We ran transition-state theory on PBEsol on a single Ru adatom at a close-packed step of Rh(100) (remark: the same calculation in r2SCAN+rVV10 missed its lab check on barriers; functionals disagree on its spin) and found that its step-edge diffusion hop rate per path along the lower side of the step at 25 °C is 0.00072 s⁻¹, its step-edge diffusion hop rate per path along the lower side of the step at 100 °C is 1.1 s⁻¹, its step-edge diffusion hop rate per path along the lower side of the step at 250 °C is 5000 s⁻¹ and its step-edge diffusion hop rate per path along the lower side of the step at 400 °C is 520000 s⁻¹.

We ran r2SCAN on cubic zinc-blende Al0.67Sc0.33N with 2.08% of the cations substituted by Mg and 2.08% by Hf (zero pressure, one Al30Sc16HfMgN48 SQS) (remark: the same calculation in HSE06 missed its lab check) and found that its theoretical E_gap (counting any defect levels) is 3.02 eV.

When the Rh(001)/P4mm-BaTiO3(001)/Rh(001) junction in short circuit (17 cation planes thick, ending in TiO2, fcc Rh strained to fit the film, abrupt single-domain model, planes counted from the interface that the polarization points away from) is calculated with r2SCAN+rVV10 (remark: not checked against measurements), the local density of states at the Fermi energy in cation plane 1 is 0.14 per eV per cation, the local density of states at the Fermi energy in cation plane 2 is 0.0064 per eV per cation, the local density of states at the Fermi energy in cation plane 3 is 0.011 per eV per cation, the local density of states at the Fermi energy in cation plane 4 is 0.00019 per eV per cation, the local density of states at the Fermi energy in cation plane 5 is 0.0014 per eV per cation and the local density of states at the Fermi energy in cation plane 6 is 2.6e-05 per eV per cation.

When a layer of adsorbed Cl atoms on Mo/Si-terminated tetragonal MoSi2(110) (supercell area of 1.25 nm²) is calculated with rev-vdW-DF2, the Φ at 10.4 adsorbates per nm² is 5.65 eV, the mean Bader partial charge summed over each adsorbate, at 10.4 adsorbates per square nanometer is -0.57 e, the Φ at 11.2 adsorbates per nm² is 5.75 eV and the mean Bader partial charge summed over each adsorbate, at 11.2 adsorbates per square nanometer is -0.57 e.

When the reaction chain-C6* → CCCCC* + C* on Si-terminated tetragonal WSi2(112) (chain-C6: a chain of bare carbon atoms) is calculated with rev-vdW-DF2 (remark: this method missed its lab check; the surface itself rearranges; only an estimate, as no saddle converged), the activation energy (Ea) relative to the adsorbed reactant state is 1.85 eV.

When an In atom (with a share of the trapped electrons; neighbours O at 2.10, 2.21, 2.27, 2.30 and 2.36 Å; nearest metal In at 2.75 Å; 2.64 Å from the defect) at interstitial H (charge -1; as a hydroxyl; nearest metals Zn at 2.6 Å, In at 2.6 Å, Zn at 3.0 Å, In at 3.0 Å and In at 3.2 Å) in amorphous oxide with a metal composition of In:Ga:Zn = 5:1:3 is calculated with r2SCAN (remark: not checked against measurements; a learned potential made the glass; it may ionize in a larger cell; metals trap two of the electrons, and in HSE06 such forms are almost never as stable as charge +1; includes a lasting rearrangement of the glass; without the cell's charged background, about 0.2 eV higher per unit of positive charge; with the core hole its sign may differ), the initial-state ΔBE(In 1s) vs. the In mean in the defect-free film is 0.13 eV and the initial-state contribution to the In 1s binding energy shift, referenced to the same atom with no defect present is 0.44 eV.

We ran TASK on a stack of HfO2 on Ge(001) (interface 2, the lower (001) face of Ge against HfO2) (remark: one small model of the interface; the same calculation in HSE06 missed its lab check) and found that its ΔEV = EV(Ge) − EV(a-HfO2) is 1.36 eV and its conduction band offset (CBO) of amorphous HfO2 relative to Ge, positive if the amorphous HfO2 CBM is higher is 3.23 eV.

We ran r2SCAN+rVV10 on tetragonal (P42/nmc) Hf0.5Zr0.5O2 with In on 12.5% of the cation sites and Ta on 12.5% of the cation sites (stress-free, one quasi-random Hf12Zr12In4Ta4O64 cell) (remark: this method missed its lab check) and found that its ΔE relative to the polar Pca2_1 phase is 43.0 meV per formula unit.

We ran ωB97M-V/SMD//B3LYP-D4 with no outer waters on aqueous [Ce(OH)(H2O)7]³⁺ (dodecahedral, singlet) and found that its WBI of the Ce–O(hydroxide) bond is 1.41, its min. Ce–O(aqua) Wiberg bond order (WBO) is 0.38 and its largest Ce–water Wiberg bond order is 0.41.

When decomposition of adsorbed MoO(C2H4)Cl3 to adsorbed MoOCl3 and adsorbed C2H4 on the Mo(110) surface is calculated with harmonic transition-state theory on RPBE//rev-vdW-DF2 (remark: only an estimate, as no saddle converged), the log₁₀ of the forward rate constant kf (s⁻¹) at 200 °C is 4.3, the log₁₀ of the forward rate constant kf (s⁻¹) at 300 °C is 6.1, the log₁₀ of the forward rate constant kf (s⁻¹) at 400 °C is 7.4 and the log10 of the reverse rate constant in s⁻¹ at 300 °C, per site at unit coverages is 0.9.

We ran r2SCAN + T-matrix and Boltzmann transport on the point defect Sb_Si in 3C-SiC (+1 charge state, 1 × 10²⁰ defects per cm³, excluding phonon scattering by free carriers) (remark: this method missed its lab check on dopants that give free carriers; the defect's scattering is probably a little low; may not be converged in the phonon mesh) and found that its κph at 300 K for a 20 nm phonon-boundary scattering length is 30.6 W/(m·K), its κph at 300 K for a 100 nm phonon-boundary scattering length is 67.0 W/(m·K) and its κph at 300 K for a 1000 nm phonon-boundary scattering length is 106 W/(m·K).

When N-covered Ru(0001) at a coverage of 5.3 N atoms/nm², starting from the clean surface (0.76 nm² supercell) is calculated with RPBE//r2SCAN+rVV10 (remark: r2SCAN+rVV10 missed its lab check on level shifts), the vacuum level relative to the Fermi level is 5.22 eV and the work function change upon surface modification is 0.42 eV.

When the electron-attachment-induced fragmentation of vapor-phase TeBr3 into TeBr2⁻ and neutral Br is calculated with PBE0-D3(BJ)//ωB97X-D3(BJ) (remark: not checked against measurements), the thermochemical onset at 0 K is -1.45 eV.

We ran LDA on the perovskite phase of CaZrO3 (orthorhombic Pnma film, (001) epitaxy, isotropic in-plane strain 0%) (remark: not checked against measurements) and found that its total-energy difference (strained minus stress-free cell) is 0.1 meV per formula unit and its in-plane stress (σxx + σyy)/2 (tensile positive) is 0.1 GPa.

When H atom loss from gaseous MnH(CO)4 to form Mn(CO)4 is calculated with ωB97M-V//ωB97X-D3(BJ) (remark: not checked against measurements; a ground state's spin is unsure), the BDE at 0 K is 2.89 eV.

When the gas-phase dissociative ionization e⁻ + ScCp → Sc⁺ + Cp + 2 e⁻ is calculated with B2GP-PLYP-D3(BJ)//ωB97X-D3(BJ) (remark: not checked against measurements), the thermochemical onset at 0 K is 10.01 eV.

We ran r2SCAN on the point defect Pd_Si in Si2ON2 (space group #36) (remark: this charge state isn't settled) and found that its d_min(Pd–O), q = 0 is 1.95 Å, its Δr(Pd) from the lattice site, q = 0 is 0.37 Å, its d_min(Pd–N), q = -2 is 1.97 Å and its Δr(Pd) from the lattice site, q = -2 is 0.57 Å.

When F on O's site next to Li on Zn's site in InGaZnO4 (space group P2/m) (Ga and Zn ordered in rows, charge +2, spin 1, on the O site with 3 In and 1 Zn at a mean 2.12 Å, about C1 symmetry, nucleus: Zn with 4 O at 1.93 to 1.99 Å, 2.55 Å from the atom with the most spin) is calculated with PBEsol on HSE06 geometries (remark: the isotropic part lacks core polarization), the isotropic part of the zinc-67 hyperfine coupling is -6.11 MHz and the b(⁶⁷Zn) (hyperfine convention A∥ = a + 2b) is 1.79 MHz.

When the gas-phase dissociative electron attachment e⁻ + GeCpMe3 → GeCpMe2 + CH3⁻ is calculated with ωB97M-V//ωB97X-D3(BJ) (remark: not checked against measurements), the thermochemical onset at 0 K is 3.36 eV.

When Al_Si-Zn_Si in diamond cubic Si (charge 0, spin 1/2, about Cs symmetry, nucleus: Si with 3 Si at 2.32 to 2.37 Å and 1 Zn at 2.39 Å, with the most spin, mean of 2 alike) is calculated with r2SCAN on HSE06 geometries (remark: the cell is far too small for this state), the Voronoi spin population of the atom is 0.095 electrons.

We ran r2SCAN on the point defect H_i in beta-Si3N4 (charge -1, Cs symmetry, atom: the defect's H, with 2 Si as neighbours) and found that its Si–H–Si bond angle is 108 degrees.

We ran scalar-relativistic r2SCAN on the chromium–barium neutral-atom pair in isolation (stationary Ba atom bombarded by Cr at the stated lab energy, classical treatment, repulsive wall only, lowest state found) (remark: not checked against measurements) and found that its elastic stopping cross section at 138 eV is 244 eV Å², its elastic stopping cross section at 414 eV is 458 eV Å², its elastic stopping cross section at 1379 eV is 819 eV Å² and its elastic stopping cross section at 4136 eV is 1290 eV Å².

When a CuInP2S6-type monolayer of CuInP2S6 in its polar form (the polar form is taken with its dipole pointing up, in an applied vertical field D/ε0, positive upward, atoms held fixed, steps are vacuum above minus below, without the applied field's own drop) is calculated with r2SCAN+rVV10 (remark: not checked against measurements), the electrostatic potential step Δφ at -2 V/nm is -532.8 mV, the electrostatic potential step Δφ at -1 V/nm is -24.0 mV, the electrostatic potential step Δφ at -0.4 V/nm is 281.2 mV, the electrostatic potential step Δφ at 0 V/nm is 484.8 mV, the electrostatic potential step Δφ at 0.4 V/nm is 688.1 mV and the electrostatic potential step Δφ at 1 V/nm is 993.2 mV.

We ran ωB97M-V//PBE0-D3(BJ) on the gas-phase reaction GaMe2(NEt2) → GaHMe2 + EtN=CHMe (remark: not checked against measurements) and found that its ΔH(298 K) of reaction is 119.8 kJ mol⁻¹, its Gibbs free energy of reaction at 298 K and 1 bar is 65 kJ mol⁻¹, its Gibbs free energy of reaction at 500 K and 1 bar is 26 kJ mol⁻¹ and its Gibbs free energy of reaction at 700 K and 1 bar is -13 kJ mol⁻¹.